Simulation summary

r2SCAN run on non-crystalline InGaZnO4 formed by cooling at 270 kelvin per picosecond, O atom (bonded to 3 Ga; 3.15 Å from the defect) at interstitial H (charge +1; as a hydroxyl; nearest metals Zn at 2.3 Å, Zn at 2.4 Å, Ga at 2.5 Å, Ga at 2.8 Å and In at 3.2 Å) (remark: not checked against measurements; a learned potential made the glass; without the cell's charged background, about 0.2 eV higher per unit of positive charge; with the core hole its sign may differ) finished: initial-state O 1s core-level binding energy shift relative to the O average in the defect-free film = 0.93 eV, O 1s binding energy shift without final-state effects, relative to the same atom in the absence of the defect = 0.40 eV